Simulation summary

Dissolved Fe in Ni2Si (Pnma) (rich limits set by the pure elements or spontaneous vacancies, ignoring other compounds) was studied in RPBE on r2SCAN geometries (remark: the same calculation in r2SCAN missed its lab check), where its activation energy for Ni-vacancy-mediated diffusion at equilibrium under Ni-rich conditions, referenced to the most stable site equals 2.63 eV and its Q (V_Ni mechanism, equilibrium, Si-rich, from the most stable site) equals 1.43 eV.